Computed values

Compound, Space group, System, Method, Result
PbSrBa2O, P4/mmm, +3.6% biaxial strain in the (001) plane, TASK, calculated widest gap near the Fermi level 0.339 eV; calculated gap between filled and empty levels 0.339 eV
Zn3MgO4, I-42m, -, DFT (PBE), lattice constant a 4.621 Å; lattice constant c 9.240 Å
iron(II) sulfide (FeS), -, two-dimensional structure, DFT-LDA, work function 5.10 eV
copper aluminate spinel, -, -, r2SCAN meta-GGA, net magnetic moment 0.14 μB/atom